| Compound | Symmetry | System | Method | Remark | Result |
|---|---|---|---|---|---|
| dhcp Co (0001) surface | P6$_3$/mmc | 14.1 Å thick layer | DFT-LDA | - | magnetic moment per atom 1.62 μB per atom |
| CdZn$_2$S$_3$ | P3m1 | neutral Zn vacancy (site 1 of 2), pure-element reservoirs, 24-atom supercell | PET-OMat-S (machine-learned potential) | - | formation energy 3.98 eV |
| TaWN2 | Pmm2 | F substituting for N (next to 4 Ta and 2 W), 25% F | PW91 | - | average DOS within approximately ±0.4 eV of the Fermi level 0.502 states/eV per atom |
| GaPb$_2$Sn$_2$ | P2/c | - | PET-OMat-S (machine-learned potential) | - | V/N 28.6 Å³ per atom |
| CrVO$_4$-III | - | - | GGA-PBE | - | enthalpy of formation -2.20 eV per atom |
| Al₄TeSeS₂ | - | neutral tellurium monovacancy (VTe) in a sheet, 32-atom cell | r²SCAN | - | vertical distance between the top and bottom atoms 5.227 Å; average outward relaxation of the first-neighbor shell around the defect -0.297 Å; maximum host-atom displacement 0.454 Å |
| CoPd2Ni | Pmm2 | Fe substituting for Co, 25% Fe | GGA-PBEsol | - | average DOS within approximately ±0.4 eV of the Fermi level 1.126 states/eV per atom; spin polarization near E$_F$ -58.56 %; net spin magnetic moment per cell 13.72 μ_B; largest single-site spin moment (m$_{max}$) 2.995 μ_B |
| HfSn2S5Se | - | sheet | PET-OMat-S (machine-learned potential) | - | enthalpy of formation -0.74 eV per atom |
| BAs | P6$_3$/mmc | two-dimensional crystal, 2-layer | rev-vdW-DF2 | - | average nearest-neighbor distance 1.958 Å; vertical distance between the top and bottom atoms 3.736 Å; mean layer spacing 3.726 Å |
| NbWMo$_2$S$_8$ | P3m1 | neutral Mo vacancy (site 1 of 2), pure-element reservoirs, 36-atom supercell | PET-OMat-S (machine-learned potential) | doubtful: it includes the strain energy of another functional's geometry | formation energy 6.07 eV |
| Al$_2$AsSb (11$\bar{2}$0) surface | R3m | 6.3 Å thick layer | SCAN | - | CBM depth below vacuum 5.10 eV |
| Mn$_2$V$_2$O$_7$ | C2/m | neutral O vacancy (3-fold site), pure-element reservoirs, 33-atom supercell | r²SCAN+rVV10 | doubtful: it includes the strain energy of another functional's geometry | formation energy 4.49 eV |
| Y2Al3In3N8 | R-3m | - | PW91 | - | directionally averaged hole effective mass (harmonic mean) 0.718 m0 |
| WMoO6 | Pm | sheet, 2 layers | rev-vdW-DF2 | doubtful | ionization potential (IP) 7.87 eV |
| SnSi$_5$ | P3m1 | - | PET-OMAD-S (machine-learned potential) | - | G$_H$ 37.95 GPa; E$_{Hill}$ 97.55 GPa; elastic constant C$_{11}$ 132.3 GPa; elastic constant C$_{12}$ 49.49 GPa; elastic constant C$_{13}$ 42.97 GPa; elastic constant C$_{33}$ 145.4 GPa |
| Tl$_3$AsSeS$_2$ | Cm | - | PET-OMAD-S (machine-learned potential) | - | Debye characteristic temperature from elastic data 127.5 K |